{"formula": "HfPt₄Se₉Te", "sg": "P3m1, #156", "case": "neutral platinum vacancy (VPt) (site 4 of 4), 45-atom cell, from the pure elements", "xc": "LDA", "remark": "doubtful: it includes the strain energy of another functional's geometry", "defect formation enthalpy ΔH_f [eV]": 3.3}
{"formula": "PbGe₂F₆", "sg": "C2/m, #12", "xc": "HSE06", "average electron effective mass [m0]": 0.76}
{"formula": "Sn2CdTe3", "sg": "Fmmm", "xc": "HSE06", "atomic volume [Å3/atom]": 31}
{"formula": "tetragonal hafnium oxide", "case": "tellurium substituting for hafnium (TeHf), 1 in 16", "xc": "vdW-DF3-opt1", "substitutional energy [eV]": 8.8}
{"formula": "Pd₅AuAg₂", "sg": "Pbam, #55", "case": "neutral silver vacancy (VAg), 32-atom cell, from the pure elements", "xc": "r2SCAN", "defect formation enthalpy ΔH_f [eV]": 1.5}
{"formula": "Al₇P₄As₂Sb", "sg": "R3m, #160", "case": "neutral phosphorus vacancy (VP) (site 3 of 4), 56-atom cell", "xc": "r2SCAN", "theoretical occupied-unoccupied gap [eV]": 0.000}
{"formula": "NiV2S4", "sg": "P-1", "case": "Ti substituting for V, 1 in 10", "xc": "r²SCAN+SOC", "remark": "doubtful: it includes the strain energy of another functional's geometry", "substitutional energy [eV]": -1.0}
{"formula": "Sn₂HgSe₃", "sg": "C2/c, #15", "case": "arsenic substituting for selenium (AsSe) (4-fold site), 1 in 12", "xc": "HSE06", "theoretical largest spacing between adjacent energy levels near the Fermi level [eV]": 0.333, "theoretical occupied-unoccupied gap [eV]": 0.000}
{"formula": "lithium hexafluoroantimonate (LiSbF₆)", "sg": "R3̄, #148", "case": "zinc substituting for lithium (ZnLi), 1 in 4", "xc": "PBEsol", "substitutional energy [eV]": 3.3}
{"formula": "Ta₄InSe₄S₄(001)", "sg": "F4̄3m, #216", "case": "10.4 Å film", "xc": "PBEsol", "mean density of states in a window of roughly ±0.2 eV centred on E_F [states/eV per atom]": 0.317}
{"formula": "TaNbW₂S₈", "sg": "P6̄m2, #187", "case": "nitrogen substituting for sulfur (NS) (site 2 of 4), 1 in 24", "xc": "PBEsol+DMFT", "largest lasting magnetic moment of any d shell in the paramagnetic regime [Bohr magnetons]": 0.229, "largest instantaneous d-electron local moment [Bohr magnetons]": 1.688}
{"formula": "Hf₄N", "sg": "Cmmm, #65", "xc": "r²SCAN+rVV10+SOC", "mean density of states in a window of roughly ±0.4 eV centred on E_F [states/eV per atom]": 0.516}
{"formula": "Fe₅NiB₆", "sg": "Amm2, #38", "case": "neutral iron vacancy (VFe) (site 1 of 3), 36-atom cell, from the pure elements", "xc": "PBEsol", "defect formation enthalpy ΔH_f [eV]": 1.9}
{"formula": "MoPAs(110)", "sg": "C2/m, #12", "case": "5.9 Å film", "xc": "r2SCAN", "mean density of states in a window of roughly ±0.2 eV centred on E_F [states/eV per atom]": 0.532}
{"formula": "PdB₁₁Si₄", "sg": "P1, #1", "case": "far pair", "xc": "PBEsol", "theoretical occupied-unoccupied gap [eV]": 0.074}
{"formula": "Hf₄C₃Ge", "sg": "P6₃/mmc, #194", "case": "neutral carbon vacancy (VC) (site 1 of 2), 48-atom cell, from the pure elements", "xc": "r²SCAN-L", "remark": "doubtful: it includes the strain energy of another functional's geometry", "defect formation enthalpy ΔH_f [eV]": 2.5}